Calculated properties

We ran r²SCAN ΔSCF on an In atom (with a share of the trapped electrons; neighbours O at 2.19, 2.21, 2.31 and 2.31 Å; nearest metal In at 2.83 Å; 3.45 Å from the defect) at interstitial H (charge -1; as a hydroxyl; nearest metals Ga at 2.5 Å, In at 2.7 Å, Zn at 3.0 Å, In at 3.4 Å and In at 3.5 Å) in amorphous InGaZnO4 (cooled at 270 K/ps) (remark: not checked against measurements; a learned potential made the glass; it may ionize in a larger cell; metals trap two of the electrons, and in HSE06 such forms are almost never as stable as charge +1; without the cell's charged background, about 0.2 eV higher per unit of positive charge) and found that its core-level In 3d binding-energy shift (relative to its element's mean in the defect-free film) is -0.69 eV.